Simulation summary

amorphous SiO2 surface with OSiMe3 and OH densities of 2.1 and 2.1 nm⁻², respectively, reacted Hf(OMe)4 (turned into C4H13HfO4 (with H from the slab, on O)), adsorbed at a surface density of 0.69 × 10¹⁴ per cm² by r²SCAN on r²SCAN+rVV10 geometries (remark: one small patch, and a learned potential made the glass; the surface is metastable, as it has a lower form; other products may be lower) => ΔVL on adsorption with respect to the adsorbate-free substrate -0.04 eV